Calculated properties

Compound; Space group; System; Method; Remark; Result
HgP2; Cm; (11-20)-oriented surface, 6.7 Å film; PBEsol; -; work function Φ 4.78 eV
HfZr2Ga2; P4/mbm; (100) surface, 7.2 Å film; PBEsol; -; work function Φ 3.79 eV
Al2GeLa2; Cmcm; (100)-oriented surface, 8.2 Å film; r2SCAN; -; "average distance from each atom to its closest neighbor 2.816 Å; smallest interatomic separation 2.515 Å"
Cr3Ga2Mn; P4mm; Al_{Ga} (next to 6 Cr, 4 Ga and 4 Mn), 1 in 8; PBEsol; -; substitutional energy -0.27 eV
GaSe2Tl; I4/mcm; -; r2SCAN; -; formation enthalpy -0.68 eV atom⁻¹
Pt3Se5Te; Cm; -; rev-vdW-DF2; -; electronic density of states near the Fermi level (within about 0.4 eV) 0.315 states/eV per atom
GaNbPt6; P4/mmm; neutral V_{Pt} (next to 4 Ga and 8 Pt), 32-atom cell, from the pure elements; PBEsol; -; E_form 1.27 eV
BC2CsF8; P21/m; (010)-oriented surface, 3.8 Å film; N12; -; EA 1.57 eV
AlCu2Ni; I-4m2; (100)-oriented surface, 7.2 Å film; LDA; -; work function Φ 4.59 eV
Ga2Te5; Cmc21; -; PET-OMat-S+D3(BJ) (machine-learned potential); -; lowest optical-branch frequency at the BZ center (negative for an imaginary mode) 20.48 cm^-1
Cl6Rb2Re; Fm-3m; (111)-oriented surface, 17.2 Å film; r2SCAN; not the ground state; net spin moment 0.33 μ_B/atom
CdHgSSe; P3m1; -; r2SCAN; -; calculated gap between the highest occupied and lowest unoccupied levels 0.165 eV
LaSeTeTl; R3m; (11-20)-oriented surface, 8.9 Å film; rSCAN; doubtful: it includes the strain energy of another functional's geometry; E_surf 0.50 J/m2
CdHg6MgS8; P-42m; -; r2SCAN+SOC; -; "calculated largest spacing between adjacent energy levels near the Fermi level 0.442 eV; calculated gap between the highest occupied and lowest unoccupied levels 0.442 eV"
Ca3Ga4Si2; C2/m; -; PBEsol; -; "electronic density of states near the Fermi level (within about 0.2 eV) 0.307 states/eV per atom; G_Hill 43.99 GPa; VRH Young's modulus 105.5 GPa; Poisson's ratio (Hill) 0.199; polycrystalline longitudinal elastic wave velocity v_l 5.451 km s⁻¹; transverse sound velocity v_t of the polycrystalline aggregate 3.343 km s⁻¹"
GeTeU; I4/mmm; Nb_{U}, 25% Nb; HSE06; -; "net magnetic moment of the simulation cell (spin only) 6.985 μB; largest on-site spin moment 2.394 μB"